DFT-PBE gives ScInSiGeO7 (P1, no. 1) a Si–neighbour distance averaged over the 4 closest atoms of 1.651 Å. DFT-PBEsol gives Y2O3(0001) surface (R-3c, no. 167) (t_film = 5.0 Å) an average nearest-neighbor distance ⟨d_NN⟩ of 2.096 Å, a distance between the top and bottom atomic planes of the slab of 3.697 Å and a minimum atomic pair distance r_min of 2.057 Å. PET-MAD-S 1.6 (machine-learned potential) predicts that SrZrGaSb (Amm2) has an average volume per atom of 27.2 Å^3/atom. PBE0@PBE predicts that wolframite InNbO4 has a calculated direct band gap of 5.877 eV.